Crystal	Symmetry	System	Method	Remark	Volume [Å³/atom]
Ga5Al3TeSe7	P3m1	at 3 GPa	PET-OMAD-S+D3(BJ) (machine-learned potential)	-	22.1
BaFe2Se4	I4/m	-	DFT-PBEsol	not the ground state	22.3